First-principles data

## a free-standing (100) film of 6 cation layers cut from antipolar orthorhombic (Pbca) Hf0.5Zr0.5O2, indexed on a 10.0 × 5.2 × 5.1 Å cell, Hf and Zr in alternate planes, with 2 H2O taken up on each face per 27 Å² cell
LDA on r2SCAN+rVV10 geometries results
remark: the same calculation in r2SCAN+rVV10 missed its lab check; the bare film is only metastable
ΔE_ads per H2O vs. the bare slab (exothermic if negative): -2.061 eV

## a free-standing (011) film of 8 cation layers cut from polar orthorhombic (Pca21) HfO2, polar axis c, with 1 HF taken up on each face per 37 Å² cell
one-shot HSE06 on r2SCAN+rVV10 orbitals and geometries results
remark: not checked against measurements; includes the effect of the field from its faces' net charge; the bare film is only metastable; it may have no barrier to the lower form; only metastable
ΔE_ads per HF vs. the bare slab (exothermic if negative): -2.477 eV

## free-standing ZrO2 slab (parent phase: polar orthorhombic Pca21, orientation: (001), cation layers: 3), polar axis along c, 1×2 supercell, 1 O²⁻ transferred from the negative to the positive surface per 53 Å²
HSE06 on r2SCAN+rVV10 geometries results
remark: not checked against measurements; the bare film is only metastable; it may have no barrier to the lower form; only metastable
energy change relative to the bare film per pair of surface charges added (negative = favorable): -2.087 eV
ΔIP vs. bare film (bulk VBM reference, mean of both surfaces): 0.60 eV